DFT (r2SCAN) gives OsScSr2O6 (space group I4/m) a computed least direct gap of 0.98 eV.
DFT (r2SCAN) gives Nb2Ba3RaO9 (space group P321) a computed least direct gap of 3.61 eV.